DFT results

HISS run on rhombohedral RbSbTe2 [R3m] finished: calculated smallest valence-to-conduction band gap at the same k-point = 1.865 eV, hole eff. mass (directional harmonic avg.) = 0.859 m0